Computed values

formula & space group & system & theory & remark & formation energy E$_f$ [eV] \\
\hline
CoPtNi2 & I-4m2 & neutral Co vacancy, 32-atom cell, from the pure elements & PET-OMat-S (machine-learned potential) & - & 1.4 \\
intermetallic La$_3$PdCu$_3$ & Imm2 & neutral Cu-on-La antisite defect (12-fold site), 35-atom cell, from the pure elements & AM05 & doubtful: it includes the strain energy of another functional's geometry & 3.5 \\
palladium platinum germanide PdPtGe & P6$_3$mc & neutral Pt interstitial, 36-atom cell, from the pure elements & r2SCAN+SOC & doubtful: it includes the strain energy of another functional's geometry & 2.2 \\
strontium silicide Sr$_3$Si$_5$ & P31m & neutral missing Si atom (8-fold site), 48-atom cell, Si-rich & HSE06 hybrid DFT & doubtful: it includes the strain energy of another functional's geometry & 0.6 \\
intermetallic Ca$_5$Bi$_3$ & P6$_3$/mcm & neutral missing Ca atom (3-fold site), 32-atom cell, Ca-rich & DFT (PBEsol) & - & 1.6 \\
Ir2Pt6GeSi7 & Pm & neutral Pt interstitial, 32-atom cell, from the pure elements & r2SCAN+D3(BJ)-ATM & doubtful: it includes the strain energy of another functional's geometry & 1.8 \\
barium strontium thallium iodide BaSrTl$_2$I$_6$ & R3 & neutral Ba-on-Tl antisite defect (site 2 of 2), 30-atom cell, from the pure elements & HSE06 hybrid DFT & - & -1.1 \\
intermetallic Cu$_7$Al & Fm$\bar{3}$m & neutral missing Cu atom (next to 12 Cu), 32-atom cell, Al-rich & r2SCAN meta-GGA & - & 0.9 \\
BaNb5O8 & P4/m & neutral Ar interstitial, 28-atom cell, from the pure elements & DFT (PBEsol) & - & 6.6 \\
In2GaAlP4 & P3m1 & neutral Al interstitial, 32-atom cell, from the pure elements & r2SCAN meta-GGA & - & 2.9 \\
GaAl7As4Sb4 & R3m & neutral Al-on-As antisite (site 4 of 4), 48-atom cell, from the pure elements & SevenNet-0 (machine-learned potential) & - & 2.1 \\
In$_4$Ga$_4$SSe$_7$ & P1 & neutral missing Ga atom (site 1 of 4), 32-atom cell, from the pure elements & rVV10 & - & 2.2 \\
RbVP$_2$S$_7$ & C2 & neutral vanadium interstitial, 33-atom cell, from the pure elements & TM & doubtful: it includes the strain energy of another functional's geometry & -0.1 \\
magnesium iridium platinum silicide Mg$_4$IrPtSi$_2$ & P$\bar{6}$m2 & neutral missing Pt atom, 32-atom cell, from the pure elements & vdW-DF3-opt1 & doubtful: it includes the strain energy of another functional's geometry & 4.1 \\
HfRhSn & P-62c & neutral Sn vacancy, 36-atom cell, from the pure elements & PET-OMat-S (machine-learned potential) & - & 2.5 \\
intermetallic MgRh$_2$Ga$_4$ & P4$_2$/mnm & neutral Mg-on-Rh antisite defect, 28-atom cell, from the pure elements & r2SCAN meta-GGA & - & 1.9 \\
intermetallic Pt$_5$Ag$_6$ & Cm & neutral missing Pt atom (next to 7 Ag and 5 Pt), 33-atom cell, Ag-rich & HSE06 hybrid DFT & doubtful: it includes the strain energy of another functional's geometry & 1.5 \\
Mg$_3$Y$_3$RhCuZn & P3 & neutral missing Y atom, 27-atom cell, from the pure elements & r2SCAN meta-GGA & - & 2.9 \\
In$_3$AlP$_2$Sb$_2$ & Fmm2 & neutral Sb interstitial, 32-atom cell, from the pure elements & MS1 & doubtful: it includes the strain energy of another functional's geometry & 2.9 \\
intermetallic Mg$_3$Y$_3$AgZn$_2$ & P31m & neutral Zn-on-Y antisite defect, 27-atom cell, from the pure elements & DFT (PBEsol) & - & 1.4 \\
cesium silver fluoride Cs$_3$AgF$_4$ & Immm & neutral missing Ag atom, 32-atom cell, from the pure elements & SevenNet-l3i5 (machine-learned potential) & - & 0.1 \\
TiSi$_3$TaC$_5$ & P3m1 & neutral interstitial Li atom, 40-atom cell, from the pure elements & HSE06 hybrid DFT & doubtful: it includes the strain energy of another functional's geometry & 0.5 \\
Pb2CoTeO6 & C2/m & neutral O vacancy (site 1 of 2), 30-atom cell, from the pure elements & r2SCAN+rVV10 & - & 2.8 \\
intermetallic TaPt$_{12}$Al$_3$ & P4/mmm & neutral Pt-on-Al antisite defect (site 2 of 2), 32-atom cell, from the pure elements & r2SCAN meta-GGA & - & 3.1 \\
NaHSe & Ama2 & neutral Se vacancy, 24-atom cell, from the pure elements & r2SCAN+D3(BJ) & doubtful: it includes the strain energy of another functional's geometry & 2.3 \\
titanium niobium oxide TiNbO$_4$ & Pmma & neutral missing Nb atom, 24-atom cell, from the pure elements & r2SCAN meta-GGA & - & 5.0 \\
TiCrCo2 & P4/mmm & neutral Co-on-Cr antisite, 32-atom cell, from the pure elements & DFT (PBEsol) & - & 0.1 \\
ScSi$_2$NbO$_8$ & I$\bar{4}$ & neutral missing Nb atom, 48-atom cell, from the pure elements & r2SCAN+D3(BJ) & - & 18.0 \\
magnesium telluride & Imm2 & neutral interstitial He atom, under +0.5% of biaxial strain in the (110) plane, 32-atom cell, Mg-rich & PBEsol+D3(BJ) & doubtful: it includes the strain energy of another functional's geometry & 0.3 \\
intermetallic Mo$_3$RuFe$_8$ & P3m1 & neutral missing Mo atom (next to 12 Fe, 1 Mo and 3 Ru), 36-atom cell, from the pure elements & DFT (PBEsol) & doubtful: the cells may be in different spin or electronic states, so their differences needn't come from the stated change & 4.1 \\
CuGeAsSe & R3m & neutral Se interstitial, 28-atom cell, from the pure elements & r2SCAN meta-GGA & - & 2.3 \\
Ti$_4$V$_2$C$_3$N$_3$ & P4mm & neutral missing Ti atom (site 2 of 4), 48-atom cell, from the pure elements & TM & doubtful: it includes the strain energy of another functional's geometry & 6.5 \\